First-principles data

| Crystal | Symmetry | Case | Theory | Computed smallest direct gap [eV] |
|---|---|---|---|---|
| trigonal cesium copper scandium chloride Cs₂CuScCl₆ | No. 164 | -1% biaxial strain in the (11-20) plane | GGA-PBE | 1.595 |